When orthorhombic Hf<sub>2</sub>N (#58) is calculated with DFT (PBEsol), the ΔE<sub>f</sub> is -1.39 eV atom⁻¹. We ran AM05 on orthorhombic AgHgSI (#51) and found that its ΔE<sub>f</sub> is -0.22 eV atom⁻¹. We ran MACE-MPA-0 (machine-learned potential) on monoclinic ordered Ba<sub>1.5</sub>Sr<sub>0.5</sub>CuSi<sub>2</sub>O<sub>7</sub> (#8) and found that its ΔE<sub>f</sub> is -2.71 eV atom⁻¹. We ran r2SCAN meta-GGA on Cr2Al3 (P4132) (remark: doubtful: it includes the strain energy of another functional's geometry) and found that its ΔE<sub>f</sub> is -0.03 eV atom⁻¹. Experiment gives Cr0.4Al0.6 (alloy) a formation enthalpy of -3.6 kcal/mol. When MoW3Cr9 (R3m) is calculated with r2SCAN+rVV10, the ΔE<sub>f</sub> is 0.28 eV atom⁻¹. We ran r2SCAN+SOC on trigonal LaAlSi<sub>2</sub> (#164) (remark: doubtful: it includes the strain energy of another functional's geometry) and found that its ΔE<sub>f</sub> is -0.57 eV atom⁻¹. We ran PBEsol+D3(BJ) on tetragonal RbNaSe (#129) (remark: doubtful: it includes the strain energy of another functional's geometry) and found that its ΔE<sub>f</sub> is -1.13 eV atom⁻¹. We ran MACE-MPA-0 (machine-learned potential) on Zr2TaWSi2 (Pmn21) and found that its ΔE<sub>f</sub> is -0.70 eV atom⁻¹.